First-principles data

We ran r2SCAN+rVV10//rev-vdW-DF2 on atomic Cl adsorbed on Si-terminated PtSi(011) (axes b < a < c) precovered with 4.4 PF3 per nm² (1.58 nm² cell) (remark: the same calculation in rev-vdW-DF2 missed its lab check on clean surfaces; the layer has a lower arrangement that the search missed; the search may have missed a lower arrangement of the layer) and found that its chemisorption or physisorption energy (negative if bound) is -4.01 eV.
When the recoil ejection of Cl from the surface of initially bare cubic TaN(100), then modified (N replaced by 3 Cl: 5.2 per nm²) (kick along the outward normal to the Cl atom, which has 4 Cl-Ta bonds to the surface and is outermost, 0.77 nm² cell at 0 K, one trajectory after a recoil of 5.059 eV) is calculated with r2SCAN molecular dynamics (remark: the fragment may still share charge with the slab where its flight was stopped), the maximum attractive force on the departing Cl atom is 1.87 eV/Å, the displacement of Cl along the outward surface normal at the maximum restoring force is 0.87 angstrom, the polar emission angle as the Cl comes clear of the surface is 5 °, the lateral KE of the ejected Cl as it comes clear is 0.01 eV, the slab KE as Cl clears the surface is 0.06 eV and the max atomic displacement (slab atoms, at the time of Cl escape) is 0.07 angstrom.